Calculated properties

cubic zirconium oxysulfide, S antisite on the O site, at the allowed chemical potentials that minimize its formation energy by r²SCAN with HSE06 band edges -> E_f(q = +3, EF = E_VBM) 0.12 eV, E_f(q = +2, EF = E_VBM) -0.09 eV
ordered ZrFeCoGa0.5Al0.5 (#115) by r²SCAN with spin–orbit coupling -> Fe orbital moment for magnetization along the a axis 0.049 μB
BaGeB2Se6 (#1) by r²SCAN -> single-axis rms displacement u_rms (Ba, 298 K) 0.131 Å, single-axis rms displacement u_rms (Ge, 298 K) 0.092 Å, single-axis rms displacement u_rms (B, 298 K) 0.096 Å, single-axis rms displacement u_rms (Se, 298 K) 0.097 Å
Ru7Sc4Ge6 (#229), neutral Sc-site vacancy, scandium-rich environment by r²SCAN -> defect formation energy without geometry optimisation 4.86 eV
cubic thorium pyrophosphate, electrons as charge carriers by HSE06 with spin–orbit coupling -> 600 K Seebeck coefficient when doped to 1e+21 carriers per cubic centimeter -4 μV/K
amorphous Sc2O3, interstitial Cu, mean over sites by HSE (remark: this method failed its lab check; a learned potential made the glass) -> (2+/3+) triple donor level above the valence band 0.99 eV, (2+/3+) triple donor level below the conduction band 4.50 eV
MnAl3 (Pnma) by r²SCAN -> shortest Mn–Al bond length 2.62 Å
Ga2Rh3V (#123) by r²SCAN with spin–orbit coupling -> V orbital magnetic moment (spin quantization axis along [110]) -0.003 μB